Calculated properties

Crystal & Case & Functional & Remark & Result \\
\hline
bixbyite yttrium oxide & V$_{\mathrm{Y}}$–Al$_{\mathrm{Y}}$ pair, in its lowest form at each charge & DD-r2SCAN & not checked against measurements & lowest principal value of the defect elastic dipole, q = -3, Fermi energy at the valence-band maximum (expansion positive) -7.3 eV; middle of the three eigenvalues of the elastic dipole P, charge state q = -3, Fermi level pinned at the VBM, P > 0 for expansion 4.0 eV; P$_1$ in the -3 charge state for E$_F$ = E$_v$ (elastic dipole principal values ordered P$_1$ ≥ P$_2$ ≥ P$_3$, positive for dilatation of the crystal) 16.7 eV \\
4H-silicon carbide & V$_{\mathrm{Si}}$–S$_{\mathrm{C}}$ pair, in its lowest form at each charge & r2SCAN & not checked against measurements & lowest principal value of the defect elastic dipole, q = -1, Fermi energy at the valence-band maximum (expansion positive) 6.5 eV; middle of the three eigenvalues of the elastic dipole P, charge state q = -1, Fermi level pinned at the VBM, P > 0 for expansion 9.6 eV; P$_1$ in the -1 charge state for E$_F$ = E$_v$ (elastic dipole principal values ordered P$_1$ ≥ P$_2$ ≥ P$_3$, positive for dilatation of the crystal) 17.8 eV \\